Computed values

A Pb substitutional on In (site 1 of 4) in ordered InP<sub>0.75</sub>As<sub>0.25</sub> in No. 1 (1 in 16) was studied in DFT (LDA) (remark: doubtful: it includes the strain energy of another functional's geometry), where its energy of substitution equals 1.3 eV.

A Cl substitutional on Se (site 5 of 7) in ordered MoS<sub>0.25</sub>Se<sub>1.75</sub> in No. 6 (1 in 14) was studied in r²SCAN+rVV10 (remark: doubtful: it includes the strain energy of another functional's geometry), where its energy of substitution equals 0.7 eV.

A Cl substitutional on Se (site 1 of 2) in SnSSe in No. 156 (1 in 8) was studied in PBE+D3(BJ) (remark: doubtful), where its energy of substitution equals -0.8 eV.

Within PET-OMat-S (machine-learned potential), a vanadium substitutional on Ta in TaWS<sub>4</sub> in No. 187 (1 in 4) (remark: doubtful: it includes the strain energy of another functional's geometry) is found to have an energy of substitution of 0.5 eV.

A P substitutional on S in ordered HgS<sub>0.5</sub>Te<sub>0.5</sub> in No. 115 (under -0.5% of biaxial strain in the (001) plane, 1 in 8) was studied in DFT-PBEsol (remark: doubtful: it includes the strain energy of another functional's geometry), where its energy of substitution equals 0.9 eV.

A Zn substitutional on Al in SrAl<sub>2</sub>Si<sub>2</sub> in No. 164 (1 in 12) was studied in DFT-PBEsol, where its energy of substitution equals 0.4 eV.

A Ge substitutional on P (4-fold site) in β-tungsten diphosphide (1 in 24) was studied in MACE-MPA-0 (machine-learned potential), where its energy of substitution equals 1.1 eV.

A P substitutional on N in rock-salt hafnium mononitride in No. 225 (1 in 16) was studied in SevenNet-0 (machine-learned potential), where its energy of substitution equals 2.8 eV.

A Bi substitutional on Te in PbSnSTe in No. 160 (1 in 7) was studied in MACE-MPA-0 (machine-learned potential), where its energy of substitution equals 1.2 eV.

A Bi substitutional on Se (next to 3 Mo) in WMoSe<sub>2</sub>Te<sub>2</sub> in No. 156 (1 in 8) was studied in DFT-PBEsol (remark: doubtful: it includes the strain energy of another functional's geometry), where its energy of substitution equals 2.0 eV.

A Ga substitutional on Pb in PbTiO<sub>3</sub> (lead titanium oxide) in No. 6 (1 in 6) was studied in DFT (LDA) (remark: doubtful: it includes the strain energy of another functional's geometry), where its energy of substitution equals 0.9 eV.

Within DFT (LDA), a substitutional Fe dopant in face-centered cubic ruthenium metal (1 in 27) (remark: doubtful: it includes the strain energy of another functional's geometry) is found to have an energy of substitution of 0.2 eV.

Within PET-MAD-S 1.6+D3(BJ) (machine-learned potential), a Ge substitutional on Sb (site 3 of 5) in Ga<sub>3</sub>Al<sub>3</sub>AsSb<sub>5</sub> in No. 1 (1 in 10) is found to have an energy of substitution of 0.6 eV.

Within PET-OMAD-S (machine-learned potential), a Bi substitutional on Pb in ordered PbS<sub>0.5</sub>Se<sub>0.5</sub> in No. 166 (1 in 14) is found to have an energy of substitution of 0.6 eV.

Within DFT-PBE, an Ag substitutional on Pt (next to 4 Bi, 3 Lu and 1 Sc) in LuScPt<sub>2</sub>Bi<sub>2</sub> in No. 160 (1 in 8) is found to have an energy of substitution of 2.2 eV.

Within rVV10, a Cl substitutional on S (site 5 of 7) in W<sub>2</sub>Mo<sub>2</sub>S<sub>7</sub>Te in No. 156 (1 in 21) (remark: doubtful) is found to have an energy of substitution of 1.4 eV.

A Sr substitutional on K in K<sub>2</sub>CaC<sub>2</sub>O<sub>6</sub> in No. 166 (1 in 8) was studied in PET-OMat-S+D3(BJ) (machine-learned potential), where its energy of substitution equals -1.2 eV.

A Si substitutional on As (site 3 of 4) in Ga<sub>5</sub>AlAs<sub>6</sub> in No. 146 (1 in 12) was studied in DFT-PBE, where its energy of substitution equals 1.5 eV.

An In substitutional on Sn in vacancy-ordered double perovskite cesium hexaiodostannate(IV) (1 in 4) was studied in PET-MAD-S 1.6 (machine-learned potential), where its energy of substitution equals -0.1 eV.

V substituting for Cr in Cr3Ga in Pm-3n (1 in 24) was studied in DFT-PBEsol, where its energy of substitution equals -0.4 eV.

Within DFT-PBEsol, an Au substitutional on Cd in CdS (cadmium(II) sulfide) in No. 160 (under -0.75% of biaxial strain in the (111) plane, 1 in 16) is found to have an energy of substitution of 2.3 eV.

A Bi substitutional on Se in ordered CdTe<sub>0.75</sub>Se<sub>0.25</sub> in No. 215 (1 in 4) was studied in DFT-PBEsol, where its energy of substitution equals 2.1 eV.

Within SevenNet-l3i5 (machine-learned potential), a Pb substitutional on Al in LiAlS<sub>2</sub> (lithium aluminum disulfide) in No. 156 (1 in 9) is found to have an energy of substitution of 1.3 eV.

Within DFT-PBEsol, a P substitutional on Se (site 1 of 2) in Cd<sub>3</sub>Se<sub>2</sub>Te in No. 4 (1 in 8) is found to have an energy of substitution of 1.9 eV.